Computed values

Formula & Case & Functional & Remark & Result \\
\hline
non-centrosymmetric orthorhombic ZrO$_2$ (Pca2_1) with a cation-site Al fraction of 12.5%, a compensating O-site vacancy fraction of 3.12% and the dopants filling neighbouring cation sheets one at a time perpendicular to the a direction & Zr$_{28}$Al$_4$O$_{62}$ supercell, cell shape and volume relaxed to zero stress & r2SCAN+rVV10 & not checked against measurements; the polar phase is strongly distorted & unit-cell edge length a 5.219 Å; b-axis lattice constant 5.023 Å; unit-cell dimension along the c axis 5.071 Å \\
orthorhombic tantalum nickel selenide & lattice constants ordered as a < b < c & r²SCAN & without dispersion, so weakly bound layers or chains may lie too far apart & lattice parameter along the a axis 3.521 Å; cell length b 13.449 Å; length of lattice vector c 15.727 Å \\
rutile-type TiO$_2$ with 1 substitutional Mg on the Ti sublattice and 2 interstitial H per 8-formula-unit cell & most stable configuration found, cell and ions fully relaxed, Cm symmetry, ideal rutile axes (a ≤ b) & PBEsol & not checked against measurements & unit-cell edge length a 4.545 Å; b-axis length 4.731 Å; length of lattice vector c 2.958 Å; V$_{cell}$/Z 31.80 Å³; largest cell-angle deviation Δθ$_{max}$ from 90° 1.0 deg \\
Ga-substituted Al$_{0.75}$Sc$_{0.25}$N in the rocksalt structure (Ga cation-site fraction 25%) & zero pressure, one Al$_{24}$Sc$_{12}$Ga$_{12}$N$_{48}$ SQS & LDA & - & unit-cell edge length a 4.177 Å \\